At the rev-vdW-DF2 level, the (101) surface of BaMg (P4/mmm) (12.1 Å film) shows a work function of 2.74 eV. According to DFT (r2SCAN), an Au3Pt(11-20) slab (P-6m2) (8.4 Å thick film) has a work function of 5.04 eV. At the WC level, a VGe2(100) slab (I4/mmm) (6.5 Å thick film) shows a work function of 4.36 eV. According to mTASK, an InCuAgY(110) slab (F-43m) (4.8 Å thick film) has a work function of 2.98 eV.